DFT results

1. La4Pb3SiO4 (space group I4mm): GAM volume 24.6 A^3/atom
2. CaMoO4 (space group P4/nbm): optB86b-vdW formation enthalpy -2.75 eV atom⁻¹ [measured: CaMoO4 (tetragonal, I41/a): formation enthalpy -1546 kJ/mol (298 K)]
3. Cd4SeTe3 (space group I-42m): r2SCAN+D3(BJ)-ATM formation enthalpy -0.58 eV atom⁻¹
4. rhombohedral Ga3InP4 (space group R3m, No. 160): r2SCAN volume 21.6 A^3/atom
5. trigonal tin monocarbide (space group P3m1, No. 156), +1.6% equibiaxial strain in (0001): LDA calculated minimum direct band gap 0.649 eV
6. KLaSe2 (space group R-3m): PBEsol softest optical mode frequency at q = 0 (negative if unstable) 92.63 cm^-1
7. ZrTiC2 (space group P-3m1): PBEsol C33 416.1 GPa, C44 206.6 GPa, ν_VRH 0.222, longitudinal acoustic velocity (polycrystalline average) 8.861 km/s, isotropic aggregate V_S 5.297 km/s, Debye temperature from elastic wave velocities 778.9 K
8. trigonal InRaO6I (space group P312, No. 149): PBEsol (remark: without LO-TO splitting) highest optical phonon frequency at Γ 669 cm^-1
9. MgTiGa2 (space group P4/mmm), +1.6% uniaxial strain along [001]: r2SCAN calculated band gap 0.00 eV
10. tetragonal B3N2P (space group I-4m2, No. 119): PET-MAD-S 1.6 (machine-learned potential) G_VRH 209.7 GPa, Hill Young's modulus E_H 492.2 GPa, C11 419.4 GPa, C12 70.83 GPa, C13 203.4 GPa, C33 563.4 GPa
11. cubic AgCuPtSb (space group F-43m, No. 216): HISS+SOC calculated band gap 0.00 eV
12. tetragonal PdRhAs (space group P4/nmm, No. 129): HSE06 formation enthalpy -0.70 eV atom⁻¹
13. Ag2ZnSiO4 (space group I-42m): MACE-MPA-0 (machine-learned potential) (remark: without LO-TO splitting) highest optical phonon frequency at Γ 798 cm^-1
14. CdFe2SiP (space group I4mm): PBEsol (remark: without LO-TO splitting) highest optical phonon frequency at Γ 490 cm^-1
15. cubic BeSe2 (space group Pa-3, No. 205): PET-OMat-S (machine-learned potential) volume 17.5 A^3/atom
16. triclinic Ge4S7O (space group P1, No. 1): PBEsol bulk modulus K 20 GPa
17. monoclinic Pb2CuAs3 (space group Cc, No. 9): PET-MAD-S 1.6 (machine-learned potential) softest optical mode frequency at q = 0 (negative if unstable) 36.76 cm^-1
18. monoclinic Mg2SnRb2Te4 (space group C2/m, No. 12): MS1 direction-averaged hole mass m_h (harmonic mean) 0.668 m₀
19. Cs3NaAuI2Cl (space group Pm): PBEsol formation enthalpy -1.27 eV atom⁻¹
20. Ba2CaS3 (space group P-3m1): r2SCAN static dielectric constant ε_0 12.8
21. tetragonal SnZnCa2 (space group P4/mmm, No. 123): PET-OMat-S (machine-learned potential) G_VRH 25.11 GPa, Hill Young's modulus E_H 60.46 GPa, C11 70.24 GPa, C12 3.71 GPa, C13 26.15 GPa, C33 54.52 GPa
22. orthorhombic CoZr2Si2 (space group Immm, No. 71), fixed Zr2PdSi2 cell: HSE06 N(E) within ~0.2 eV of E_F 0.440 states/eV per atom
23. tetragonal Pb2Hf (space group P4/nmm, No. 129): LDA (VWN) N(E) within ~0.2 eV of E_F 0.732 states/eV per atom
24. GdSnN (space group P4/nmm), at 1 GPa: mBEEF calculated band gap 0.00 eV
25. trigonal RuPbTeO6 (space group P312, No. 149), +2% equibiaxial strain in (0001): HSE06 volume 14.5 A^3/atom
26. rhombohedral ScHBrI (space group R3m, No. 160): r2SCAN+D3(BJ) (remark: without LO-TO splitting) highest optical phonon frequency at Γ 929 cm^-1
27. orthorhombic BiPtTe (space group Pmn2_1, No. 31), +0.8% [001] uniaxial strain: MVS N(E) within ~0.2 eV of E_F 0.527 states/eV per atom
28. monoclinic SnHgAu2SeTe3 (space group Cm, No. 8): vdW-DF3-opt2 formation enthalpy -0.03 eV atom⁻¹
29. TiPd2Cd (space group P4/mmm): r2SCAN+D3(BJ)-ATM calculated band gap 0.00 eV
30. monoclinic SrSbS2Cl (space group C2/m, No. 12): r2SCAN mass density 3.514 g/cc, ⟨d_NN⟩ 2.661 angstrom, a-axis length 14.07 angstrom, lattice parameter b 4.062 angstrom, lattice constant c 10.22 angstrom, angle between the a and c axes of the conventional cell 90.44 °
31. AlScIn2N4 (space group C2/m): SOGGA direction-averaged hole mass m_h (harmonic mean) 0.467 m₀
32. CaCuZn (space group Imma): HSE06 volume 19.5 A^3/atom